crystal  space group  system  theory  remark  result
amorphous Si3N4 with 4.3 NH2 and 4.3 NH per nm²  -  reaction NH2* + MeSH → SMe* + NH3 (MeSH = methanethiol), 1.16 nm² cell  HSE06-D3(BJ)//r²SCAN+rVV10  not checked against measurements; its edge-sharing tetrahedra may be unusually reactive; one patch of a glass that a learned potential made; the slab has a lower form  ΔE_r for forming the adsorbed products from the non-interacting reactants -0.75 eV; ΔE_rxn (separated reactants → separated products) -0.17 eV; reaction energy for desorption of the gaseous product 0.58 eV
4H-SiC  P63mc  N on C's site next to P on C's site, 4H polytype, charge +1, spin 1/2, on the hexagonal site of C and the hexagonal site of C, about C1 symmetry, nucleus: Si with 3 C at 1.87 to 1.89 Å and 1 N at 1.90 Å, 2.74 Å from the atom with the most spin  DD-PBE0 on HSE06 geometries  sensitive to the k-mesh  net unpaired spin inside the atomic Voronoi polyhedron 0.086 electrons